At the level of a mean-field microkinetic model on r²SCAN+rVV10//rev-vdW-DF2 (worse than guessing on published processes), thermal ALD of HfSi on Si-terminated HfSi(210) (axes b < c < a) from HfF4, then SiH2Cl2 (doses: 10 Pa for 2 s then 100 Pa for 10 s, with 5 s purges) (remark: this model missed its lab check; some by-products' volatility is assumed; no growth of HfSi; that may be false, as this functional puts deposition too far uphill) shows a net per-cycle Hf growth at 100 °C of 0.00 atoms/nm², a net per-cycle Si growth at 100 °C of 0.00 atoms/nm², a net per-cycle Hf growth at 200 °C of 0.00 atoms/nm², a net per-cycle Si growth at 200 °C of 0.00 atoms/nm², a net per-cycle Hf growth at 300 °C of 0.00 atoms/nm² and a net per-cycle Si growth at 300 °C of 0.00 atoms/nm².